DFT results

Q: What does CCSD(T)//ωB97X-D3(BJ) give for the gas-phase dissociative electron attachment e⁻ + SiMe(NH2)2 → SiMe(NH2) + NH2⁻ (remark: not checked against measurements)?
A: The 0 K thermochemical limit for the reaction is 2.03 eV.

Q: What does rev-vdW-DF2 give for the reaction Al(EtCp)(CH3)* → Al(CH3)* + (EtCp)* on Al/Co-terminated CoAl(110) (remark: this method missed its lab check)?
A: The forward activation barrier from the adsorbed reactant is 0.49 eV.

Q: What does HSE06 on r2SCAN geometries give for an O atom (bonded to 2 In and 2 Ga; to 1 In and 2 Ga without the defect; 3.10 Å from the defect) at an O vacancy holding two H (charge +2; as one H on metal and a hydroxyl; the missing O was bonded to 1 In, 1 Ga and 2 Zn; nearest metals In at 1.8 Å, Zn at 2.0 Å, Zn at 2.2 Å, Ga at 2.4 Å and Zn at 3.6 Å) in amorphous phase of In-Ga-Zn-O with 2:1:1 cation stoichiometry (remark: such values missed their lab check; a learned potential made the glass)?
A: The ¹⁷O C_Q is 2.90 MHz.

Task: estimate the rev-vdW-DF2 result for an ordered monolayer of the thiol C6H6S (R-SH → RS* + H*, R = phenyl, H* on a surface anion) on bare anatase TiO2(101) (2.58 molecules per nm², 1 per cell) (remark: this kind of calculation missed its lab check; such tilts were far too large; protons moved, so the layer isn't quite the equation's product).
Answer: angle between the chain axis and the surface normal 72 degrees

Task: estimate the DD-RSH-CAM result for Pd in an interstitial position (Pd_i) in cubic yttrium oxide.
Answer: closest palladium–oxygen distance, charge state -3 2.45 angstrom

Task: estimate the scalar-relativistic CCSD(T) result for an isolated system of one neutral argon atom and one neutral cadmium atom (lowest-lying state found, unrestricted orbitals) (remark: the basis may hold a barely bound electron too tightly; unlike r2SCAN's).
Answer: net number of unpaired spins at a separation of 0.45 Å 2

Task: estimate the optB88-vdW//rev-vdW-DF2 result for Rh(cyclo[CCHCHCHCH])(CO)2 adsorbed on Si-terminated MnP-type RhSi(011) (axes b < a < c) (remark: the same calculation in rev-vdW-DF2 missed its lab check).
Answer: formation energy (reference phases: Rh(s), CH4(g), H2O(g), H2(g)) 7.96 eV

Task: estimate the transition-state theory on optB88-vdW//r2SCAN+rVV10 (no better than guessing on published processes) result for the initial uptake of MoCl5 after the inhibitor pyrrole (100 Pa; a layer with a one-molecule gap in each cell wherever it stays) on clean W(110) vs. a-Si3N4 bearing 4.3 NH2/nm² and 4.3 NH/nm² (precursor supplied at 10 Pa) (remark: r2SCAN+rVV10 missed its lab check on sticking probabilities; first steps on ideal surfaces, not a film's selectivity; one patch of a glass that a learned potential made; the limits are for a further step that takes 1 s or no time; the slab has a lower form; this approach missed its lab check on selectivity; uptake on Si3N4 is rough; uptake on W(110) is rough).
Answer: lower limit of log_10[R_uptake(W(110))/R_uptake(Si3N4)] at 550 °C -1.1 and upper limit of the common logarithm of the uptake rate on W(110) divided by that on Si3N4, 550 °C 0.4

Task: estimate the DFT (r2SCAN) result for an O atom (bonded to 3 In and 1 Zn at 1.92 to 2.41 Å) in amorphous indium zinc oxide with an atomic In:Zn ratio of 1:1 (pristine, quenched model 4) (remark: such values missed their lab check; a learned potential made the glass).
Answer: ¹⁷O C_Q 3.34 MHz and electric field gradient asymmetry parameter 0.07

Task: estimate the DFT (PBEsol) result for the fcc copper (111) junction containing 12 sulfur atoms per square nanometre at the interface (aligned leads with parallel close-packed rows, layers given bottom to top) (remark: the same calculation in r2SCAN missed its lab check; an idealized interface; the parted faces rebuild).
Answer: W_sep at the weakest cut 0.71 J m⁻²

Task: estimate the ωB97M-V//ωB97X-D3(BJ) result for gaseous InH2(NHMe) (name: dihydrido(methylamido)indium) (remark: not checked against measurements).
Answer: vertical ionization energy 8.40 eV, ionization energy (adiabatic) 7.83 eV, EA_adiab 0.32 eV and anion VDE 1.07 eV

Q: What does r2SCAN+rVV10 give for one Ru atom on free-standing monolayer 1H-WSe2 with two neighbouring Se vacancies in the upper face (remark: not checked against measurements)?
A: The top-to-bottom penetration barrier (Eb) from the as-landed adsorbed state is 3.93 eV and the crossing barrier from the lower face to the upper face, with the landed adatom as initial state is 0.99 eV.

Task: estimate the DFT (PBEsol) result for SrPtSb (space group P-6m2) (remark: without dispersion, so weakly bound layers or chains may lie too far apart).
Answer: unit-cell edge length a 4.509 angstrom and cell length c 4.459 angstrom
Experimentally, it has a = 4.504, c = 4.507 Å (ordered AlB2 type).

Q: What does transition-state theory on rev-vdW-DF2//r2SCAN+rVV10 give for the reaction O-H* + Hf(NEtMe)4 → O-Hf(NEtMe)3* + HNEtMe (Hf(NEtMe)4 = tetrakis(ethylmethylamido)hafnium) at a full inhibitor layer of (dimethylamino)trimethylsilane (bound by SiMe3(NMe2) + H* → SiC3H9* + C2H7N; 2.5 per nm²), less one molecule per cell, on amorphous HfO2 film surface with an areal OH density of 6.7/nm² (10 Pa gas pressure, 1.19 nm² cell) (remark: not checked against measurements; one patch of a glass that a learned potential made; the top may be a constrained point on the way into the layer; with estimated vibrations)?
A: The lg(k_rev/s⁻¹), T = 250 °C is 3.9 and the log10 of the reactive sticking probability at 250 °C is -12.0.

Task: estimate the r2SCAN+rVV10 result for C2H4 on an otherwise clean W(110) surface (0.88 intact molecules per nm²).
Answer: surface deformation energy 0.13 eV, distortion energy of the adsorbate, E_dist,ads 2.52 eV, E_int between the deformed adsorbate and surface -4.87 eV, non-local van der Waals contribution to the adsorption energy -0.33 eV, adsorption ΔZPE -0.04 eV and ω_max of the adsorbate (harmonic) 3070 cm⁻¹

Task: estimate the r2SCAN+rVV10 on rescaled r2SCAN geometries result for B in an interstitial position (B_i) in TaC (tantalum carbide) (space group Fm-3m) (energetically preferred site, B with 3 C and 1 Ta neighbors, B2H6 as the B source, H2 released) (remark: not checked against measurements).
Answer: dissolution energy neglecting zero-point vibrations 4.03 eV and energy of dissolution (r2SCAN ZPVE included) 3.72 eV